First-principles data

Nb$_{10}$SnPb (C2/m, no. 12), -2.25% [100] uniaxial strain, lateral dimensions fixed | PET-OMAD-S (machine-learned potential) (remark: without LO-TO splitting) | highest phonon wavenumber at q = 0 (without LO–TO splitting): 248 cm⁻¹